When dissociation of adsorbed RuHCl(CO)3 into RuCl(CO)3* and H* on Al-terminated RuAl(100) is calculated with harmonic transition-state theory on RPBE//rev-vdW-DF2 (remark: the barrier may be too low, as DFT didn't follow the whole path), the log10 k_fwd (s⁻¹) at 200 °C is 6.6, the log10 k_fwd (s⁻¹) at 300 °C is 7.7, the log10 k_fwd (s⁻¹) at 400 °C is 8.5 and the log10 of the backward rate constant in site⁻¹ s⁻¹ at 300 °C and unit coverages is 9.2. We ran harmonic transition-state theory on optB88-vdW//rev-vdW-DF2 on the reaction MoO2Br2* + B* → MoO2Br* + BBr* on Mo(321) (remark: the same calculation in rev-vdW-DF2 missed its lab check on barriers; the saddle has no imaginary mode on a rigid slab; close to its periodic image, so may depend on the cell's size; the barrier may be too low, as DFT didn't follow the whole path) and found that its log10 of the forward reaction rate per site in s⁻¹ at unit coverages and 200 °C is -2.9, its log10 of the forward reaction rate per site in s⁻¹ at unit coverages and 300 °C is -0.2, its log10 of the forward reaction rate per site in s⁻¹ at unit coverages and 400 °C is 1.7 and its log10 of the backward rate constant in site⁻¹ s⁻¹ at 300 °C and unit coverages is 3.1. When the reaction RuO(dmpd)* → RuO* + dmpd* on Ru(10-11) (dmpd: 2,4-dimethylpentadienyl) is calculated with harmonic transition-state theory on optB88-vdW//rev-vdW-DF2 (remark: the same calculation in rev-vdW-DF2 missed its lab check on barriers), the log10 k_fwd (s⁻¹) at 200 °C is 7.8, the log10 k_fwd (s⁻¹) at 300 °C is 8.8, the log10 k_fwd (s⁻¹) at 400 °C is 9.4 and the log10 of the backward rate constant in site⁻¹ s⁻¹ at 300 °C and unit coverages is 7.2. When dissociation of adsorbed TiF4 into TiF3* and F* on Al-terminated Al3Ti(110) is calculated with harmonic transition-state theory on RPBE//rev-vdW-DF2, the log10 k_fwd (s⁻¹) at 200 °C is 3.6, the log10 k_fwd (s⁻¹) at 300 °C is 5.4, the log10 k_fwd (s⁻¹) at 400 °C is 6.6, the log10 of the backward rate constant in site⁻¹ s⁻¹ at 300 °C and unit coverages is 11.3 and the log10 of the fraction of gas-phase collisions with the surface that lead to reaction at 300 °C is -1.9. We ran harmonic transition-state theory on RPBE//rev-vdW-DF2 on surface dissociation of SiCl* to Cl* + Si* on Rh(211) precovered by silicon (23.4 atoms nm⁻²) (A = 1.07 nm²) (remark: the surface itself rearranges; the layer rearranges into a lower form than its reference; an adsorbed state may be short-lived; the layer has a lower arrangement that the search missed; the barrier may be far too high, as the path may not begin at the reactant's lowest pose; counts from the reactant's rearranged layer; the top may be too high, as its layer is in a higher form than the reactant's; only an estimate, as no saddle converged; may be too fast, as any rise to the separated fragments isn't counted) and found that its log10 k_fwd (s⁻¹) at 200 °C is 3.4, its log10 k_fwd (s⁻¹) at 300 °C is 5.0 and its log10 k_fwd (s⁻¹) at 400 °C is 6.2. When the reaction of adsorbed Al(N(CH3)2)3 with adsorbed ScI3 to give adsorbed Al(N(CH3)2)3I and ScI2 on the Al/Sc-terminated (111) surface of Al3Sc is calculated with harmonic transition-state theory on optB88-vdW//rev-vdW-DF2 (remark: the same calculation in rev-vdW-DF2 missed its lab check on barriers), the log10 of the forward reaction rate per site in s⁻¹ at unit coverages and 200 °C is -1.2, the log10 of the forward reaction rate per site in s⁻¹ at unit coverages and 300 °C is 1.1, the log10 of the forward reaction rate per site in s⁻¹ at unit coverages and 400 °C is 2.7 and the log10 of the backward rate constant in site⁻¹ s⁻¹ at 300 °C and unit coverages is 12.2. We ran harmonic transition-state theory on r2SCAN+rVV10//rev-vdW-DF2 on the dissociation of adsorbed OH into adsorbed H and O on Si-terminated tetragonal WSi2(112) (remark: the same calculation in rev-vdW-DF2 missed its lab check on barriers; the surface itself rearranges) and found that its log10 k_fwd (s⁻¹) at 200 °C is -2.5, its log10 k_fwd (s⁻¹) at 300 °C is 0.1, its log10 k_fwd (s⁻¹) at 400 °C is 1.9 and its log10 of the backward rate constant in site⁻¹ s⁻¹ at 300 °C and unit coverages is -1.9. When CH2NH2* → CH2NH* + H* on Co/Si-terminated CoSi2(110) is calculated with harmonic transition-state theory on RPBE//rev-vdW-DF2, the log10 k_fwd (s⁻¹) at 200 °C is 6.0, the log10 k_fwd (s⁻¹) at 300 °C is 7.3, the log10 k_fwd (s⁻¹) at 400 °C is 8.2 and the log10 of the backward rate constant in site⁻¹ s⁻¹ at 300 °C and unit coverages is 5.2. When the CH3C(O)CHCCH2* → CH3CO* + CH2CCH* step on the Si-terminated IrSi(011) surface, indexed with b < a < c is calculated with harmonic transition-state theory on r2SCAN+rVV10//rev-vdW-DF2 (remark: the same calculation in rev-vdW-DF2 missed its lab check on barriers), the log10 k_fwd (s⁻¹) at 200 °C is 5.6, the log10 k_fwd (s⁻¹) at 300 °C is 6.7, the log10 k_fwd (s⁻¹) at 400 °C is 7.5, the log10 of the backward rate constant in site⁻¹ s⁻¹ at 300 °C and unit coverages is 5.8 and the log10 of the fraction of gas-phase collisions with the surface that lead to reaction at 300 °C is 0.0. When the reaction CHCHCHC(C)C* → CHCHCH* + CCC* on Ni/Si-terminated NiSi(111) is calculated with harmonic transition-state theory on r2SCAN+rVV10//rev-vdW-DF2 (remark: the same calculation in rev-vdW-DF2 missed its lab check on barriers), the log10 k_fwd (s⁻¹) at 200 °C is 4.8, the log10 k_fwd (s⁻¹) at 300 °C is 6.3, the log10 k_fwd (s⁻¹) at 400 °C is 7.3 and the log10 of the backward rate constant in site⁻¹ s⁻¹ at 300 °C and unit coverages is -0.8. When the reaction Al(C2H5)(Cp)* → Al(Cp)* + C2H5* on Al-terminated γ-TiAl(110) is calculated with harmonic transition-state theory on rev-vdW-DF2 (remark: this method missed its lab check on barriers; the saddle has no imaginary mode on a rigid slab), the log10 k_fwd (s⁻¹) at 200 °C is 12.2, the log10 k_fwd (s⁻¹) at 300 °C is 12.3, the log10 k_fwd (s⁻¹) at 400 °C is 12.3 and the log10 of the backward rate constant in site⁻¹ s⁻¹ at 300 °C and unit coverages is 11.3. When dissociation of adsorbed SiH2I2 into SiHI2* and H* on Si-terminated t-MoSi2(112) (tetragonal) is calculated with harmonic transition-state theory on optB88-vdW//rev-vdW-DF2 (remark: the same calculation in rev-vdW-DF2 missed its lab check on barriers), the log10 k_fwd (s⁻¹) at 200 °C is 10.3, the log10 k_fwd (s⁻¹) at 300 °C is 10.7, the log10 k_fwd (s⁻¹) at 400 °C is 11.0, the log10 of the backward rate constant in site⁻¹ s⁻¹ at 300 °C and unit coverages is 0.1 and the log10 of the fraction of gas-phase collisions with the surface that lead to reaction at 300 °C is -0.5. We ran harmonic transition-state theory on rev-vdW-DF2 on the reaction Ir(MeCp)(cod)* → Ir(cyclo[C(CH2)CHCHCHCH])(cod)* + H* on Ir(111) precovered with 0.6 (MeCp) per nm² (1.61 nm² cell, cod: 1,5-cyclooctadiene) (remark: this method missed its lab check on clean surfaces' barriers; may be too fast, as any rise to the separated fragments isn't counted) and found that its log10 k_fwd (s⁻¹) at 200 °C is 5.4, its log10 k_fwd (s⁻¹) at 300 °C is 6.7 and its log10 k_fwd (s⁻¹) at 400 °C is 7.6. We ran harmonic transition-state theory on r2SCAN+rVV10//rev-vdW-DF2 on the reaction Ti(N(CH3)2)2Cl2* + H* → Ti(N(CH3)2)Cl2* + HN(CH3)2* on Si-terminated C54-TiSi2(111) (remark: the same calculation in rev-vdW-DF2 missed its lab check on barriers) and found that its log10 of the forward reaction rate per site in s⁻¹ at unit coverages and 200 °C is -0.1, its log10 of the forward reaction rate per site in s⁻¹ at unit coverages and 300 °C is 2.4, its log10 of the forward reaction rate per site in s⁻¹ at unit coverages and 400 °C is 4.1 and its log10 of the backward rate constant in site⁻¹ s⁻¹ at 300 °C and unit coverages is 3.3. We ran harmonic transition-state theory on r2SCAN+rVV10//rev-vdW-DF2 on CH3OH(a) → CH3(a) + OH(a), IrAl(110), Al/Ir termination (remark: the same calculation in rev-vdW-DF2 missed its lab check on barriers) and found that its log10 k_fwd (s⁻¹) at 200 °C is -1.4, its log10 k_fwd (s⁻¹) at 300 °C is 1.2, its log10 k_fwd (s⁻¹) at 400 °C is 3.1, its log10 of the backward rate constant in site⁻¹ s⁻¹ at 300 °C and unit coverages is -5.6 and its log10 of the fraction of gas-phase collisions with the surface that lead to reaction at 300 °C is -7.8. When the surface step CCCCC(ads) → CCC(ads) + C2(ads) on CsCl-structured RuSi(110) with mixed Ru/Si termination is calculated with harmonic transition-state theory on optB88-vdW//rev-vdW-DF2 (remark: the same calculation in rev-vdW-DF2 missed its lab check on barriers; the surface itself rearranges), the log10 k_fwd (s⁻¹) at 200 °C is -2.2, the log10 k_fwd (s⁻¹) at 300 °C is 0.3, the log10 k_fwd (s⁻¹) at 400 °C is 2.1 and the log10 of the backward rate constant in site⁻¹ s⁻¹ at 300 °C and unit coverages is 3.4. We ran harmonic transition-state theory on r2SCAN+rVV10//rev-vdW-DF2 on cyclo[C(CC)CCHCHCH]* -> CCHCHCHCCC* on Al/Co-terminated CoAl(110) (remark: the same calculation in rev-vdW-DF2 missed its lab check on barriers; the slab's lower magnetic state isn't used) and found that its log10 k_fwd (s⁻¹) at 200 °C is 4.2, its log10 k_fwd (s⁻¹) at 300 °C is 5.9, its log10 k_fwd (s⁻¹) at 400 °C is 7.0 and its common logarithm of the rate constant of the back reaction in s⁻¹ at 300 °C is 7.3.